Neutral Cs on the Rb site (CsRb) in CsRb (P4/mmm) (32-atom cell, Cs-rich) was studied in PBE, where its formation energy equals 0.00 eV.

HfMoSe3Te (P3m1) was studied in vdW-DF, where its density of states within about 0.4 eV of the Fermi level equals 0.398 states/eV per atom.

Within PBEsol, double perovskite Ba2ZnMoO6 (110) (11.6 Å film) is found to have an ionization energy of 5.18 eV.

V4AlC3 MAX phase was studied in LDA, where its density of states within about 0.4 eV of the Fermi level equals 0.373 states/eV per atom.

Within PW91, beta-cobalt (111) (12.0 Å film) is found to have a work function of 5.11 eV. Experimentally, Co (fcc, Fm-3m) has a work function of 5 eV.

A neutral Se-site vacancy (VSe) (site 1 of 5) in Mg4CdSe5 (Cm) (30-atom cell, from the pure elements) was studied in MACE-MPA-0 (machine-learned potential), where its formation energy equals 3.59 eV.

A neutral Ti-site vacancy (VTi) (4-fold site) in a sheet of Ti2N2FBr (24-atom cell) was studied in LDA (remark: doubtful), where its electron affinity equals 7.59 eV.

A free-standing 2D crystal of Sn2AsBr (Pmn2_1) (2 layers) was studied in rev-vdW-DF2, where its cleavage energy equals 0.29 J/m2.